Computed values

Ta5Mn4Ir [P4/mmm], +2.4% uniaxial strain along [110]; DFT (r2SCAN); strain averaged over the two transverse directions: -0.817 %
MnFe3PdPt5 [Pmm2]; MACE-MPA-0 (machine-learned potential) (remark: not the ground state); volume: 14.6 Å³/atom
Zn2Cr4CS [P-3m1, #164]; DFT-PBEsol (remark: not the ground state); lowest optical-branch frequency at the BZ center (negative for an imaginary mode): 83.15 cm^-1
Cu3RuF7 [Cm]; hybrid DFT (HSE06) (remark: doubtful: it includes the strain energy of another functional's geometry); enthalpy of formation: -1.52 eV/atom
AlB4Sb3As2 [R3m, #160]; hybrid DFT (HSE06); DOS within ~0.2 eV of E_F: 0.128 states/eV per atom
Au5Ta [P4/mmm, #123]; DFT-PBEsol; volume: 17.2 Å³/atom
Ti6ZnSn [P4/mmm]; PET-MAD-S 1.6 (machine-learned potential) (remark: without LO-TO splitting); ω_max(Γ): 231 cm^-1
Ni2Pd3RuSi3 [Amm2, #38]; LAK; DOS within ~0.2 eV of E_F: 0.453 states/eV per atom
Pb4GeSe2Te3 [I4mm, #107]; hybrid DFT (HSE06); density ρ: 7.579 g/cm³; average distance from each atom to its closest neighbor: 2.933 angstrom; a-axis lattice constant: 4.438 angstrom; unit-cell edge length c: 32.09 angstrom; mean distance between the germanium site and the 6 closest atoms: 3.114 angstrom
SnNbMo2S8 [Amm2, #38], [001] axis strained uniaxially by -0.8%; HSE12; calculated band gap: 0.00 eV
PdBaSb [P63/mmc, #194]; hybrid DFT (HSE06); calculated band gap: 0.00 eV
LuYAsSb [R3m]; optB88-vdW; volume: 26.2 Å³/atom
ε-Bi2O3, [100] axis strained uniaxially by +2%; hybrid DFT (HSE06); calculated band gap: 3.24 eV [lab value: unstrained Bi2O3 (tetragonal): band gap = 2.78 eV]
GaSiO3 [P-31m], +0.75% shear strain between [1-100] and [0001]; HSE12; calculated band gap: 5.87 eV
ordered CdS0.8Se0.2 [R3m, #160]; DFT (r2SCAN); calculated band gap: 1.17 eV
Ga3In3P5As [P3m1, #156], [1-100] axis strained uniaxially by -2%; DFT-PBEsol; calculated band gap: 0.52 eV